Simulation summary

Mg4ZrSnO8 in P2/m, +4.5% biaxial strain in the (001) plane, other dimensions held; rev-vdW-DF2; harmonic mean of the directional hole effective masses: 2.301 m_e
In4Te2SeS in P3m1, -4.5% biaxial strain in the (0001) plane, other dimensions held; PBE+D3(BJ); harmonic mean of the directional hole effective masses: 0.278 m_e; mean in-plane stress (negative in compression): -4.138 GPa